DFT results

According to B2GP-PLYP-D3(BJ)//ωB97X-D3(BJ), the gas-phase dissociative ionization e⁻ + GaMe(OSiH3) → GaMe⁺ + SiH3O + 2 e⁻ (remark: not checked against measurements) has a 0 K thermochemical threshold energy of 11.03 eV. At the r2SCAN-D4//ωB97X-D3(BJ) level, the gas-phase dissociative ionization e⁻ + BMe3(AsH3) → BMe2(AsH3)⁺ + CH3 + 2 e⁻ (remark: not checked against measurements) shows a 0 K thermochemical threshold energy of 9.11 eV. At the CCSD(T)//ωB97X-D3(BJ) level, the CH₃⁻ + I dissociation channel of electron attachment to an isolated CH₃I molecule (remark: not checked against measurements) shows a 0 K thermochemical threshold energy of 2.26 eV. According to PBE0-D3(BJ)//ωB97X-D3(BJ), the electron-attachment-induced cleavage of vapor-phase CF₂Br into neutral CF₂ and the atomic bromine anion (remark: not checked against measurements) has a 0 K thermochemical threshold energy of -1.53 eV. According to PBE0-D3(BJ)//ωB97X-D3(BJ), the gas-phase dissociative ionization e⁻ + NiCpH → NiCp + H⁺ + 2 e⁻ (remark: not checked against measurements) has a 0 K thermochemical threshold energy of 16.44 eV. According to ωB97M-V//ωB97X-D3(BJ), the gas-phase dissociative ionization e⁻ + GeMe2Br → GeMeBr⁺ + CH3 + 2 e⁻ (remark: not checked against measurements) has a 0 K thermochemical threshold energy of 10.34 eV. At the CCSD(T)//ωB97X-D3(BJ) level, the BCl⁺ + O + 2e⁻ channel in electron ionization of gaseous BOCl (remark: not checked against measurements) shows a 0 K thermochemical threshold energy of 18.06 eV. According to B2GP-PLYP-D3(BJ)//ωB97X-D3(BJ), the gas-phase ion-pair formation e⁻ + Ir(C5Me5) → Ir⁻ + C5Me5⁺ + e⁻ (remark: not checked against measurements; a ground state's spin is unsure) has a 0 K thermochemical threshold energy of 8.58 eV. According to r2SCAN-D4//ωB97X-D3(BJ), the gas-phase dissociative ionization e⁻ + BMe(NH2) → B(NH2) + CH3⁺ + 2 e⁻ (remark: not checked against measurements) has a 0 K thermochemical threshold energy of 13.29 eV. According to r2SCAN-D4//ωB97X-D3(BJ), the gas-phase dissociative electron attachment e⁻ + SiH2(iBu) → SiH(iBu) + H⁻ (remark: not checked against measurements) has a 0 K thermochemical threshold energy of 2.44 eV. At the B2GP-PLYP-D3(BJ)//ωB97X-D3(BJ) level, the gas-phase dissociative electron attachment e⁻ + isoprene → CH2CHCCH2⁻ + CH3 (parent molecule: 2-methyl-1,3-butadiene) (remark: not checked against measurements) shows a 0 K thermochemical threshold energy of 3.11 eV. At the ωB97M-V//ωB97X-D3(BJ) level, the TiF₃(C₂H₄)⁺ + F + 2e⁻ channel in electron ionization of gaseous TiF₄(C₂H₄) (remark: not checked against measurements) shows a 0 K thermochemical threshold energy of 13.08 eV.